Computed values

r2SCAN run on Yb3AgHg2Ge3 (Amm2) finished: theoretical band gap = 0.0 eV
PBEsol run on MgCdZnSeS₂ (C2, monoclinic) finished: mean electron mass = 0.16 m_e
PET-OMat-S (machine-learned potential) run on intermetallic V₂WNi (P4/mmm, tetragonal) finished: volume = 13 Å³/atom
B1WC run on cesium indium bromide CsInBr₃ (P1̄, triclinic), point defect Se_Br (site 1 of 3), 1 in 18 (remark: doubtful) finished: theoretical widest gap near the Fermi level = 1.379 eV
r2SCAN run on intermetallic Pu₂TaRh₉ (P3̄m1, trigonal) (remark: doubtful: a missing or small moment may come from starting with too little spin, or none) finished: density of states within about 0.4 eV of the Fermi level = 1.884 states/eV per atom, energy of mixing from PuRh3 and TaRh3 in the Pm-3m structure = 12.34 meV/atom
SevenNet-0 (machine-learned potential) run on plutonium germanide PuGe₃ (Pm3̄m, cubic), (1 1 1) surface, 9.7 Å film (remark: not the ground state) finished: surface energy = 0.6 J/m2
HSE06 run on intermetallic PdAg₃, (100) slab, about 12 Å thick ({0001} on the underlying hexagonal axes), with Zn for the outermost Ag finished: work function = 4.4 eV
r2SCAN run on intermetallic ZrV₄IrGa₂ (I4/mmm, tetragonal) finished: volume = 15 Å³/atom
r2SCAN run on scandium rhodium aluminum silicide Sc₃RhAl₃Si₂ (P6̄2m, hexagonal), point defect Sn_Al, 1 in 9 finished: substitution energy = 1.1 eV
r2SCAN run on potassium cadmium oxide K₂CdO₂ (Pbcn, orthorhombic), (0 1 0) surface, 12.3 Å film finished: theoretical smallest direct gap = 1.583 eV
r2SCAN run on hafnium zirconium niobium nitride HfZr₅NbN₇ (R3m, rhombohedral), point defect v_Zr⁰ (site 5 of 5), 42-atom cell, from the pure elements (remark: doubtful) finished: defect formation energy = 2.7 eV
vdW-DF2 run on intermetallic FePt (C2/m, monoclinic), (1 0 0) surface, 17.3 Å film finished: work function = 5.0 eV
PET-OMat-S (machine-learned potential) run on intermetallic V₃Mo (Cmcm, orthorhombic) (remark: without LO-TO splitting) finished: top optical phonon = 286 cm-1
HISS run on cerium aluminum carbide Ce₃AlC (Pm3̄m, cubic), point defect Sn_Al, 1 in 8 finished: density of states within about 0.4 eV of the Fermi level = 0.414 states/eV per atom, spin polarisation near the Fermi level = 0.97 %, net spin moment of the cell = 25.04 μB, largest spin moment on one atom = 0.936 μB
r2SCAN run on intermetallic BaSrAg₂Zn₂ (P3̄m1, trigonal), point defect v_Ag⁰, 24-atom cell, from the pure elements finished: defect formation energy = 0.8 eV
HSE06 run on intermetallic Fe₂PtAu (P4/mmm, tetragonal) finished: density of states within about 0.2 eV of the Fermi level = 0.381 states/eV per atom, spin polarisation near the Fermi level = -49.59 %, largest spin moment on one atom = 3.318 μB